Computed values

Q: What does PBE give for a 2D slab of tungsten disulfide (under an in-plane biaxial strain of -0.75%)?
A: The softest optical mode frequency at q = 0 (negative if unstable) is 290.5 cm-1.